{"compound": "Al2O3/As-terminated In0.5Ga0.5As(001)", "system": "As atom (bonded to 2 Ga at 2.48 Å and 2 In at 2.63 to 2.70 Å; 3.6 Å from the defect's centre; 4.0 Å into the In0.5Ga0.5As from the interface) at O on As's site with added H (charge 0; 4.4 Å into the In0.5Ga0.5As from the interface) in a stack", "method": "PBEsol ΔSCF on HSE06 geometries", "remark": "atoms' shifts narrowly missed their lab check; one small model of the interface; the alloy is an ordered stand-in", "As 3d core-level shift (CLS) from the mean binding energy inside the In0.5Ga0.5As in the absence of the defect [eV]": 0.00, "initial-state contribution to the As 3d core-level shift relative to the mean line position inside defect-free In0.5Ga0.5As [eV]": -0.01, "final-state contribution to the As 3d binding-energy shift relative to the mean line inside defect-free In0.5Ga0.5As [eV]": 0.01}
{"compound": "zinc-blende gallium arsenide", "space_group": "F-43m, cubic", "system": "vacancy-B pair (VGa–BGa), charge -3, atom: As with 1 B at 2.13 Å and 2 Ga at 2.45 to 2.46 Å, 2.1 Å from the defect", "method": "HSE06 ΔSCF on r2SCAN geometries", "remark": "such values missed their lab check; one k-point can split like atoms by about 0.3 eV", "As 3d binding energy shift with respect to the pristine bulk [eV]": -1.23}